Calculated properties

DFT (r2SCAN) predicts that cubic Rh2PdSe4 (space group Fd-3m) has a volume of 20 Å³/atom. DFT (r2SCAN) gives Tl3GdI6 (space group C2) a volume of 48 Å³/atom. r2SCAN+rVV10 gives LaGaTeO6 (space group P-31c) a volume of 13 Å³/atom. DFT (r2SCAN) predicts that hexagonal Hf2YN3 (space group P6_3mc) has a volume of 12 Å³/atom. r2SCAN+U gives triclinic MoSn15Ni16O48 (space group P1) a volume of 11 Å³/atom. r2SCANh gives tetragonal Al8Zn15MgAg8O32 (space group I-4) a volume of 12 Å³/atom. DFT (r2SCAN) predicts that orthorhombic Dy2SbSe (space group Pmmn) has a volume of 27 Å³/atom. r2SCAN+rVV10 gives cubic Bi12Ni4La (space group Im-3) a volume of 26 Å³/atom.